We ran DFT-r2SCAN on monoclinic SnNiCo₃Y (P2/m) and found that its average distance d_avg from Ni to the 8 nearest atoms is 2.480 Å and its average distance d_avg from Co to the 8 nearest atoms is 2.550 Å.
When orthorhombic NiCo₂Fe₆Si₃ (Imm2) is calculated with DFT-r2SCAN, the average distance d_avg from Ni to the 8 nearest atoms is 2.441 Å.
When orthorhombic NiCu₂Y₆Mg₃ (Cmmm) is calculated with DFT-r2SCAN, the average distance d_avg from Ni to the 8 nearest atoms is 2.938 Å.
We ran DFT-r2SCAN on orthorhombic Ni₂CuY₆Mg₃ (Cmmm) and found that its average distance d_avg from Ni to the 8 nearest atoms is 2.926 Å.